Calculated properties

MoO<sub>2</sub>(acac)2 adsorbed on Mo(321) precovered with 5.4 Si per nm², 1.67 nm² cell, acac: acetylacetonate
functional: r²SCAN+rVV10//rev-vdW-DF2
remark: the same calculation in rev-vdW-DF2 missed its lab check on clean surfaces
adsorption energy (negative if bound): -4.50 eV

adsorbed H<sub>2</sub>O on Ir(211) with preadsorbed CH<sub>2</sub>CHCH<sub>2</sub> at 1.8 per nm², supercell area of 1.09 nm²
functional: rev-vdW-DF2
remark: this method missed its lab check on clean surfaces
adsorption energy (negative if bound): -0.57 eV
change in adsorption energy from the clean surface (positive if weaker): 0.15 eV

HCHO adsorbed on Ru(0001) precovered with 2.9 tmm per nm², 1.02 nm² cell, tmm: trimethylenemethane
functional: RPBE//rev-vdW-DF2
remark: the same calculation in rev-vdW-DF2 missed its lab check on clean surfaces
adsorption energy (negative if bound): 0.19 eV
change in adsorption energy from the clean surface (positive if weaker): 0.78 eV